Computed values

CH3OH* → CH3O* + H* on acac-precovered Ir(111) (3.1 acac/nm²), 1.61 nm² cell, acac: acetylacetonate by rev-vdW-DF2 (remark: this method missed its lab check on clean surfaces' barriers; the layer has a lower arrangement that the search missed; the layer rearranges into a higher form than its reference, and a lower one may exist; the search may have missed a lower arrangement of the layer) -> energy barrier for the surface reaction from the adsorbed initial state 0.90 eV, TS energy vs. gas-phase reactant 0.47 eV